First-principles data

Q: What does r2SCAN give for the Fe2Co (110) surface in No. 139 (5.9 Å film)?
A: The work function φ is 4.89 eV.

Task: estimate the PBEsol result for the Rh5Zn (101) surface in No. 123 (10.5 Å film).
Answer: work function φ 4.73 eV